First-principles data

- full-Heusler Co₂GaZr (Fm3̄m, #225): DFT (PBEsol) DOS within ~0.2 eV of EF 0.507 states/eV per atom, avg. Fermi velocity vF 3.079 10⁵ m/s, spin polarisation of the electronic states near the Fermi level 57.43 %, highest spin magnetic moment among all atomic sites 0.570 μB
- HfTi2C2 (P3m1), at 2.5 GPa: LAK DOS within ~0.2 eV of EF 0.338 states/eV per atom